Simulation summary

YNi$_2$Si$_2$ (I4/mmm, #139)
functional: r²SCAN
crystal density: 5.89 g/cm^3
formation energy with respect to competing phases: -60 meV/atom
E$_{coh}$ per atom: 5.43 eV per atom
DOS at the Fermi level: 0.58 per eV per atom

K2Sr(SO4)2 (R-3m)
functional: a learned potential, harmonic, on a structure that the potential relaxed and DFT didn't
frequency of the softest zone-centre optic mode with a machine-learning interatomic potential (negative when imaginary): -19 cm^-1
highest zone-centre mode wavenumber from an ML force field neglecting LO/TO splitting: 1172 cm^-1
lowest phonon frequency at cell-doubling wavevectors from a machine-learning potential (negative if imaginary): -38 cm^-1
largest imaginary phonon frequency from a machine-learning potential (given as negative, 0 if none): -38 cm^-1
phonon ω$_{max}$ (MLIP): 1229 cm^-1